Computed values

Mo in Im$\bar{3}$m, #229, ordered substitutional alloy with Se occupying 1/16 of the Mo sites, neutral Mo15Se cell of symmetry Pm-3m by r2SCAN meta-GGA (remark: good to about 1 Å³) -> volume difference from the pure host crystal per selenium atom -0.4 Å^3